Q: What does DFT (LDA) give for ordered Ge₀.₅Sn₀.₅Se₂ in No. 164 (remark: doubtful)?
A: The density of states within about 0.2 eV of the Fermi level is 0.233 states/eV per atom.

Q: What does DFT (PBE) give for RuCoNi₂Al₅ in No. 25 (at 4 GPa)?
A: The density of states within about 0.2 eV of the Fermi level is 0.700 states/eV per atom and the spin polarisation near the Fermi level is -17.21 %.

Task: estimate the vdW-DF-cx result for HfZrNi6B in P4mm.
Answer: density of states within about 0.2 eV of the Fermi level 0.455 states/eV per atom

Q: What does rev-vdW-DF2 give for TiPt₂Se₆ in No. 164?
A: The density of states within about 0.2 eV of the Fermi level is 0.239 states/eV per atom.